1. zinc-blende AlP (F-43m), B on P's site: DD-RSH-CAM shortest B–Al bond length, q = +1 2.16 Å, distance of the B atom from the lattice site, charge +1 0.52 Å